{"formula": "trigonal Pd3Rh2Fe4", "sg": "No. 164", "xc": "r²SCAN", "shear modulus [GPa]": 36.3, "Young's modulus [GPa]": 102, "Poisson ratio": 0.41, "density [g/cm³]": 9.97, "hydrostatic bulk modulus [GPa]": 190, "universal anisotropy index": 30}
{"formula": "triclinic PdCsHBr6", "sg": "No. 2", "xc": "r²SCAN+rVV10", "calculated least direct gap [eV]": 0.98}
{"formula": "monoclinic TiCoLiSe3", "sg": "No. 11", "xc": "r²SCAN", "volume [Å³ per atom]": 20.8}
{"formula": "LaAg2Au2", "sg": "C2/m", "xc": "r²SCAN", "elastic constant (C11) [GPa]": 105, "elastic constant (C12) [GPa]": 79.0, "elastic constant (C13) [GPa]": 64.2, "elastic constant (C22) [GPa]": 128, "elastic constant (C23) [GPa]": 60.5, "elastic constant (C33) [GPa]": 118}
{"formula": "orthorhombic TlPd2", "sg": "No. 62", "xc": "r²SCAN", "resistivity times mean free path along worst axis [×10⁻¹⁶ Ω m²]": 31.1}
{"formula": "Sr2P2S6·10H2O", "sg": "P-1", "xc": "r²SCAN+rVV10 shifted to the HSE06 gap", "refractive index at 589 nm (at 26° from b)": 1.86, "refractive index at 589 nm (at 54° from c)": 1.90, "refractive index at 589 nm (at 36° from c)": 1.93}
{"formula": "Tl3VCl6", "sg": "P21/c", "xc": "r²SCAN+U+rVV10", "nearest neighbours (V–Cl) [Å]": 2.40, "nearest neighbours (Tl–Cl) [Å]": 3.07}
{"formula": "AgHg2InS4", "sg": "I-42m", "xc": "r²SCAN + spin-orbit coupling", "valence spin splitting [meV]": 8, "valence spin splitting coefficient α [eV Å]": 0.26, "conduction spin splitting [meV]": 0.00, "conduction spin splitting coefficient α [eV Å]": 0.22}
{"formula": "hexagonal Zn2Y2Te", "sg": "No. 187", "xc": "r²SCAN", "shear modulus [GPa]": 37.2, "Young's modulus [GPa]": 94.5, "Poisson ratio": 0.27, "density [g/cm³]": 5.94, "hydrostatic bulk modulus [GPa]": 67.8, "universal anisotropy index": 0.33}
{"formula": "CaCoGa3", "sg": "I4mm", "xc": "r²SCAN", "net magnetic moment [μB per atom]": 0.00}
{"formula": "rhombohedral AcHAt2", "sg": "No. 160", "xc": "r²SCAN+rVV10", "hole mass (in the ab plane) [m_e]": 1.2, "hole mass (along c) [m_e]": 3.8}
{"formula": "trigonal CoAs2O6", "sg": "No. 162", "xc": "r²SCAN+U", "field gradient Vzz (Co) [×10²¹ V/m²]": 9.18, "field gradient's asymmetry (Co)": 0.00, "quadrupole coupling size (Co) [MHz]": 93.2, "highest NQR line (Co) [MHz]": 20.0, "field gradient Vzz (As) [×10²¹ V/m²]": 2.07, "field gradient's asymmetry (As)": 0.00}
{"formula": "rhombohedral Ag2NaAsCl6", "sg": "No. 146", "xc": "r²SCAN+rVV10", "field gradient Vzz (Na) [×10²¹ V/m²]": 0.125, "field gradient's asymmetry (Na)": 0.00, "quadrupole coupling size (Na) [MHz]": 0.315, "highest NQR line (Na) [MHz]": 0.157, "field gradient Vzz (As) [×10²¹ V/m²]": -0.53, "field gradient's asymmetry (As)": 0.00}
{"formula": "tetragonal ZnNi3La2Si4", "sg": "No. 115", "xc": "r²SCAN", "nearest neighbours (Ni–Si) [Å]": 2.35, "nearest neighbours (Zn–Si) [Å]": 2.46, "nearest neighbours (La–Si) [Å]": 3.12}
{"formula": "Sc2PdSi3", "sg": "Fmmm", "xc": "r²SCAN", "field gradient Vzz (Pd) [×10²¹ V/m²]": 5.41, "field gradient's asymmetry (Pd)": 0.03, "quadrupole coupling size (Pd) [MHz]": 86.3, "highest NQR line (Pd) [MHz]": 25.9}
{"formula": "orthorhombic Bi3Zr2Hf", "sg": "No. 63", "xc": "r²SCAN+rVV10", "mean Bader charge (Hf) [e]": 1.00, "mean Bader charge (Zr) [e]": 1.19, "mean Bader charge (Bi) [e]": -1.12}
{"formula": "monoclinic Ru2GeP", "sg": "No. 14", "case": "99Ru Mössbauer resonance", "xc": "r²SCAN", "mean isomer shift against Ru metal [mm/s]": -0.50}
{"formula": "B2 CuTi", "xc": "r²SCAN", "unscreened plasma energy of free electrons [eV]": 4.23, "lowest plasmon [eV]": 7.08, "sunlight absorbed by an opaque piece [%]": 44, "daylight through a 10 nm film [%]": 31, "mean interband ε2 from 800 to 2500 nm": 33}
{"formula": "hexagonal Ni4MgB", "sg": "No. 191", "xc": "r²SCAN", "width of hyperbolic range [eV]": 0.00, "mean interband ε2 from 800 to 2500 nm": 43}
{"formula": "CdSnBi2", "sg": "Fm-3m", "xc": "r²SCAN+rVV10", "interband ε2 (3 eV)": 11, "interband ε2 (5 eV)": 1.9}
{"formula": "Li2GaAlS4", "sg": "I-4", "xc": "r²SCAN", "hole mass (in the ab plane) [m_e]": 1.4, "hole mass (along c) [m_e]": 1.0}
{"formula": "orthorhombic Ga6AuRu5", "sg": "No. 71", "xc": "r²SCAN", "mean Bader charge (Ru) [e]": -0.57, "mean Bader charge (Au) [e]": -0.69, "mean Bader charge (Ga) [e]": 0.59}
{"formula": "triclinic C10H5BrO3", "sg": "No. 2", "xc": "r²SCAN+rVV10", "elastic constant (C44) [GPa]": 3.3, "elastic constant (C55) [GPa]": 11.6, "elastic constant (C66) [GPa]": 4.4, "elastic constant (C14) [GPa]": 0.8, "elastic constant (C15) [GPa]": -0.6, "elastic constant (C16) [GPa]": -4.8}
{"formula": "orthorhombic CuLa2Ge3", "sg": "No. 25", "xc": "r²SCAN", "calculated band gap [eV]": 0.00}